{"compound": "crystalline OsTc/a-HfO2 stack, interfacial oxygen 7 nm⁻²", "method": "DFT-r2SCAN", "remark": "a learned potential made the glass; this method failed its lab check", "effective work function [eV]": 5.384}
{"compound": "Rh3Ru on amorphous ZrO2", "method": "DFT-r2SCAN", "remark": "a learned potential made the glass", "work function of the parted electrode [eV]": 4.768, "unrelaxed work of separation [J/m²]": 1.845}
{"compound": "Co (0001) on In2O3 (01−12) (corundum structure)", "method": "r²SCAN+rVV10", "remark": "this method failed a lab check: a work of adhesion's change between two substrates", "work of separation [J/m²]": 2.04, "work of adhesion (at most twice the metal's surface energy) [J/m²]": 2.04, "contact angle [degrees]": 102}
{"compound": "TaSe3 (001) deposited on InP (110)", "method": "r²SCAN+rVV10", "remark": "this method failed a lab check: work of separation", "work of separation [J/m²]": 0.41}